{"formula": "the reaction CH3CH2I* → CH3CHI* + H* on Mo(110) precovered with 10.7 O per nm²", "case": "1.12 nm² cell", "xc": "r2SCAN+rVV10//rev-vdW-DF2", "remark": "the same calculation in rev-vdW-DF2 missed its lab check on clean surfaces' barriers; the layer has a lower arrangement that the search missed; the layer rearranges into a higher form than its reference, and a lower one may exist; further bonds break past the saddle", "barrier height from the adsorbed reactant to the transition state [eV]": 1.18}
{"formula": "reaction Ir(EtCp)(chd)* → Ir(EtCp)* + chd* on Ir(111) precovered with 5.0 O per nm²", "case": "1.61 nm² cell, chd: 1,3-cyclohexadiene", "xc": "rev-vdW-DF2", "remark": "this method missed its lab check on clean surfaces' barriers; an adsorbed state may be short-lived; the path may rise further; only an estimate, as no saddle converged", "barrier height from the adsorbed reactant to the transition state [eV]": 0.07}
{"formula": "the reaction Ru(C6H6)(chd)* → Ru(cyclo[CCHCHCHCHCH])(chd)* + H* on Ru(10-15) precovered with 5.9 O per nm²", "case": "1.69 nm² cell, chd: 1,3-cyclohexadiene", "xc": "rev-vdW-DF2", "remark": "this method missed its lab check on clean surfaces' barriers; the layer rearranges into a higher form than its reference, and a lower one may exist; an adsorbate's ring lies on the surface, and has nearly left its metal; the search may have missed a lower arrangement of the layer", "barrier height from the adsorbed reactant to the transition state [eV]": 0.52}
{"formula": "reaction Rh(cod)(Cp)* → Rh(cod)* + (Cp)* on Rh(211) precovered with 11.2 H per nm²", "case": "1.78 nm² cell, cod: 1,5-cyclooctadiene", "xc": "r2SCAN+rVV10//rev-vdW-DF2", "remark": "the same calculation in rev-vdW-DF2 missed its lab check on clean surfaces' barriers; an adsorbate's ring lies on the surface, and has nearly left its metal; the barrier may be too high, as the path starts above the reactants' lowest state; the slab's lower magnetic state isn't used", "barrier height from the adsorbed reactant to the transition state [eV]": 0.89}